Computed values

Calculations on the first-order saddle point on the gas-phase ligand-exchange pathway from MoO(CH3)3Cl + Al(CH3)3 to MoO(CH3)4 + Al(CH3)2Cl (on the singlet potential energy surface) with ωB97X-D3(BJ) yield a length of the breaking Mo–Cl bond of 2.40 Å, a Mayer bond index of the breaking Mo···Cl bond of 0.75, a length of the breaking Al–C bond of 1.99 Å, a Mayer bond index of the breaking Al···C bond of 0.94, a distance between the Mo and C atoms of the bond being made of 3.05 Å and a Mayer bond order (MBO) of the Mo–C bond being formed of 0.15.
With ωB97X-D3(BJ), we obtain for the initial complex formed between MoO(CH3O)Cl3 and CH3OH in the gas phase before protolytic cleavage to MoO(CH3O)2Cl2 and HCl (in the singlet electronic state) a distance between the Mo and Cl atoms whose bond is broken in the reaction of 2.35 Å, a Mayer bond order (MBO) of the Mo–Cl bond cleaved during the reaction of 0.95, a distance between the H and O atoms whose bond is broken in the reaction of 0.97 Å, a Mayer bond order (MBO) of the H–O bond cleaved during the reaction of 0.93, a Mo-O bond distance (bond that forms during the reaction) of 2.46 Å and a Mayer bond index of the Mo-O bond that the reaction creates of 0.23.